DFT results

[DFT-HSE06] Cd2MnNiO4 in P3m1, 1 + 1 superlattice (remark: not the ground state): calculated bandgap energy = 0.00 eV
[DFT-PBEsol] ThPSe in P4/nmm: formation energy = -1.48 eV per atom